First-principles data

With RPBE, we obtain for the (010) surface of BAlN2 in Pmn21 (15.1 Å film) a VBM depth below vacuum of 4.6 eV. With DFT (PBEsol), we obtain for rhombohedral SrSi₂(112̄0) in R3̄m (5.8 Å film) (remark: doubtful) a density of states N(E) averaged over approximately E_F ± 0.2 eV of 0.075 states/eV per atom. Calculations on cubic TiNbRu₂(110) in Fm3̄m (4.4 Å film) with DFT (PBEsol) yield an E_vac − E_F of 4.4 eV. Calculations on rhombohedral GaBP₂(112̄0) in R3m (5.2 Å film) with MACE-MPA-0+D3(BJ) (machine-learned potential) yield a surface energy γ of 0.8 J m-2. Calculations on bcc Fe(001) in Im3̄m (15.6 Å film) with MACE-MPA-0 (machine-learned potential) yield a surface energy γ of 2.5 J m-2. Measurements on Fe (δ, Im-3m) find a mean surface energy of 2.08 J/m² (at the melting point). Calculations on B2 BeNi(110) (9.1 Å film) with r2SCAN meta-GGA yield a surface energy γ of 2.5 J m-2. Calculations on Ca2Pd2In in C2/c with DFT (PBEsol) yield a density of states N(E) averaged over approximately E_F ± 0.4 eV of 0.434 states/eV per atom. With DFT (PBE), we obtain for the neutral Vac_As defect (site 7 of 7) in triclinic In₂Ga₅As₇ in P1 (28-atom cell) a mean outward NN displacement Δr around the defect of -0.019 Å and a maximum atomic displacement in the host lattice of 0.539 Å.